Calculated properties

[r2SCAN+rVV10] hydroxylated hexagonal La2O3(0001) surface at a coverage of 10.0 OH nm⁻², surface O atom (bonded to 3 La, and to Al of the adsorbate; 0.8 Å below the adsorbate-free surface's top heavy atom) beside the adsorbed product of the step O-AlEt2* + H2O → O-AlEt(OH)* + C2H6 (earlier: AlEt3 monomer binds at O-H and loses Et as C2H6), adsorption density 0.83 nm⁻² (remark: one of several forms of this termination; the surface is metastable, as it has a lower form; the product may have lower forms): shortest bond length O-La = 2.47 Å, longest bond length O-La = 2.59 Å, bond length O-Al (to the adsorbate) = 1.75 Å